At the r²SCAN-L level, As2 Ga1 In2 Sb1 (P1, #1) shows a volume per atom of 29 A^3/atom.

At the r²SCAN level, K2PdSe2 (Immm) shows a volume per atom of 27 A^3/atom.